Computed values

Compound	Space group	Case	Theory	Remark	Result
diamond (carbon)	-	sulfur–nitrogen complex (S_C–N_C), charge 0, spin 1/2, about Cs symmetry, nucleus: C with 4 C at 1.54 to 1.56 Å, 2.47 Å from the atom with the most spin, mean of 2 alike	PBEsol on HSE06 geometries	this charge is never the stable one	isotropic ¹³C hyperfine coupling a 49.8 MHz; axial ¹³C hyperfine coupling b (A∥ = a + 2b) 0.36 MHz; net spin on the atom (in its Voronoi cell) 0.022 electrons
4H-silicon carbide	-	oxygen–scandium complex (O_i–Sc_Si), 4H polytype, charge +1, spin 1, on the quasi-cubic site of Si, about C1 symmetry, nucleus: C with 1 O at 1.37 Å, 2 Si at 1.83 Å and 1 Sc at 2.48 Å, with the most spin	r²SCAN on HSE06 geometries	the ground state is unsure; in a test radical the isotropic part was over 25% off the all-electron value	isotropic ¹³C hyperfine coupling a 62.7 MHz; axial ¹³C hyperfine coupling b (A∥ = a + 2b) 31.1 MHz
alpha-aluminium oxide	-	calcium–carbon complex (Ca_Al–C_Al), charge +1, spin 1/2, about C1 symmetry, nucleus: C with 3 O at 1.28 to 1.30 Å, part of the defect, 2.71 Å from the atom with the most spin	DD-PBE0 on HSE06 geometries	a lower, rearranged state exists	isotropic ¹³C hyperfine coupling a 0.08 MHz; axial ¹³C hyperfine coupling b (A∥ = a + 2b) 0.78 MHz; net spin on the atom (in its Voronoi cell) -0.001 electrons
h-BN	P63/mmc	Al on B's site next to C on B's site, at the measured lattice, charge 0, spin 1/2, about C1 symmetry, nucleus: C with 3 N at 1.37 to 1.43 Å, part of the defect and with the most spin	PBEsol on HSE06 geometries	-	isotropic ¹³C hyperfine coupling a 86.3 MHz; axial ¹³C hyperfine coupling b (A∥ = a + 2b) 52.4 MHz; net spin on the atom (in its Voronoi cell) 0.435 electrons